{"compound": "2H-AlN", "system": "Sr_Al, charge +2, spin 3/2, about Cs symmetry, nucleus: Al with 4 N at 1.85 to 1.92 Å, 1.92 Å from the atom with the most spin, mean of 2 alike", "method": "DD-PBE0 on HSE06 geometries", "remark": "the ground state is unsure", "quadrupole coupling eQVzz/h of ²⁷Al [MHz]": 7.31, "net spin on the atom (in its Voronoi cell) [electrons]": -0.005}